First-principles data

When rhombohedral Ca3MgTe4 [No. 166] is calculated with r2SCAN, the volume is 30.9 Å³ per atom.
We ran DD-r²SCANH with spin-orbit coupling on BaCdAsH [P4/nmm] and found that its excess of the least direct gap over the band gap by DD-r2SCANH is 0.00 eV.
When monoclinic NaCu3F7 [No. 15] is calculated with r²SCAN+U, the density is 4.42 g/cm³ and the energy above competing phases is 5 meV/atom.
When β-molybdenum digermanide [No. 139] is calculated with r2SCAN, the bulk modulus is 177 GPa.
We ran Boltzmann equation in r²SCAN, with F's mass set to 1 on trigonal SrAlGeF [No. 156] (temperature: 300, mass of: F, mass: 1.0) and found that its share of the lattice thermal conductivity that is tunnelling between modes at 300 K by the Boltzmann equation in r2SCAN, with one element's mass changed is 1.17 %, its share of the heat-carrying phonons' scattering that is by four-phonon collisions at 300 K by the Boltzmann equation in r2SCAN, with one element's mass changed is 11.6 %, its free path beyond which half of the heat is carried at 300 K by the Boltzmann equation in r2SCAN, with one element's mass changed is 26.8 nm, its lattice thermal conductivity along a at 300 K by the Boltzmann equation in r2SCAN, with one element's mass changed is 6.53 W/(m K), its lattice thermal conductivity along b at 300 K by the Boltzmann equation in r2SCAN, with one element's mass changed is 6.53 W/(m K) and its lattice thermal conductivity along c at 300 K by the Boltzmann equation in r2SCAN, with one element's mass changed is 4.74 W/(m K).
When tetragonal LiSn4Se5 [No. 87] is calculated with r²SCAN, from the Fermi surface, the mean plasma frequency is 3.29 eV.
We ran HSE06 on hexagonal TlSc3N2 [No. 194] (temperature: 300) (remark: without scattering by electrons; metallic, and in good metals electrons carry most of the heat; the lattice part leaves out scattering by electrons, so may be too high) and found that its lattice thermal conductivity in its best direction at 300 K by the Boltzmann equation in HSE06 is 19.86 W/(m K), its mean lattice thermal conductivity with one isotope of each element at 300 K by the Boltzmann equation in HSE06 is 16.26 W/(m K), its lattice thermal conductivity along a at 300 K by the Boltzmann equation in HSE06 is 19.86 W/(m K), its lattice thermal conductivity along b at 300 K by the Boltzmann equation in HSE06 is 19.86 W/(m K) and its lattice thermal conductivity along c at 300 K by the Boltzmann equation in HSE06 is 8.86 W/(m K).
When orthorhombic HfCoAl2 [No. 63] is calculated with r²SCAN, with independent particles, the film's extinction coefficient k at 365 nm is 2.30 and the film's refractive index n at 365 nm is 2.52.
When orthorhombic Zr4TlC2 [No. 63] is calculated with r2SCAN, the shear modulus is 90.9 GPa and the Young's modulus is 228 GPa.
We ran r²SCAN+rVV10 on the (10-11) surface of HgPb2Sb2 [R-3m] (remark: perhaps lowered by a distortion) and found that its surface energy is 0.47 J/m².
When the (103) surface of Mn6FeCo5 [Immm] is calculated with r2SCAN, the surface energy is 2.29 J/m².
When trigonal Fe4AlGe(10-10) [No. 156] is calculated with r2SCAN, the surface energy is 1.77 J/m².
We ran r²SCAN, with independent particles on AlB2-type TaB2 [P6/mmm] and found that its film's extinction coefficient k at 365 nm is 2.21 and its film's refractive index n at 365 nm is 1.37.
We ran r2SCAN on spinel Ni2CoO4 [Fd-3m] (wavelength: 633, thickness: 10) (remark: only rough, in a semimetal) and found that its ratio of the second-greatest to the greatest of the three principal plasma energies is 1.
We ran r2SCAN on tetragonal Zr6MnZn5(101) [No. 123] and found that its surface energy is 1.91 J/m².
We ran AMSET without the carriers' screening of phonons (r²SCAN's bands fitted to HSE06's, with spin-orbit coupling) on orthorhombic Cd2ZnSe3 [No. 44] and found that its share of polar phonons in the pure crystal's scattering of electrons at 300 K is 97 %, its ratio of the best axis's peak power factor with electrons at 300 K by AMSET to the worst axis's at that doping is 1.0, its peak power factor with electrons at 300 K by AMSET along the best axis is 2.8 μW/(cm K²), its conductivity with 10¹⁹ electrons per cm³ at 300 K by AMSET is 361 S/cm and its mobility with 10¹⁹ electrons per cm³ at 300 K by AMSET is 226 cm²/(V s).
When orthorhombic ZrMoGe [No. 62] is calculated with r2SCAN, the volume is 17.5 Å³ per atom.
When CaScTl [P63/mmc] is calculated with r2SCAN, the density is 6.08 g/cm³, the cohesive energy is 3.09 eV/atom and the states at Fermi level is 0.13 per eV per atom.
When the (0001) surface of Ti3SnC2 MAX phase [P63/mmc] is calculated with r2SCAN, the work function is 4.86 eV.
We ran r²SCAN+rVV10 on tetragonal RbAlTe2 [No. 140] and found that its shear modulus is 14.7 GPa and its Young's modulus is 36.2 GPa.
We ran r2SCAN on GeSb4S4 [P-3m1] (wavelength: 633, thickness: 10) and found that its share of sunlight that a flat surface absorbs is 48 %, its transmittance of daylight through a film 10 nm thick is 15 %, its width of the hyperbolic range of photon energy is 0.00 eV and its contrast of the reflectance between polarisations at 633 nm is 6 points.
When trigonal HfTa2C3 [No. 164] is calculated with r2SCAN, the density is 13.84 g/cm³, the energy above competing phases is -2 meV/atom and the states at Fermi level is 0.24 per eV per atom.
When orthorhombic Ac2MnO5 [No. 62] (temperature: 300, mass of: Mn, mass: 192.2) is calculated with Boltzmann equation in r²SCAN, with Mn's mass set to 192.2 (remark: without scattering by spins), the mean lattice thermal conductivity at 300 K by the Boltzmann equation in r2SCAN, with one element's mass changed is 1.76 W/(m K), the lattice thermal conductivity in its best direction at 300 K by the Boltzmann equation in r2SCAN, with one element's mass changed is 2.43 W/(m K), the lattice thermal conductivity in its worst direction at 300 K by the Boltzmann equation in r2SCAN, with one element's mass changed is 1.27 W/(m K), the ratio of the best direction's lattice thermal conductivity to the worst's at 300 K by the Boltzmann equation in r2SCAN, with one element's mass changed is 1.91, the mean lattice thermal conductivity with one isotope of each element at 300 K by the Boltzmann equation in r2SCAN, with one element's mass changed is 1.76 W/(m K) and the lattice thermal conductivity along a at 300 K by the Boltzmann equation in r2SCAN, with one element's mass changed is 1.58 W/(m K).
We ran r²SCAN+U on rhombohedral Fe3O2(O2)3 [No. 166] and found that its volume is 10.8 Å³ per atom.